DFT results

According to PET-OMAD-S (machine-learned potential), CaAl2Si2-type BaMg2As2 has an E_f of -0.94 eV atom⁻¹.
According to PW91, B2AsSb [#115] (+1.2% biaxial strain in the (001) plane) has a computed band-gap energy of 0.75 eV.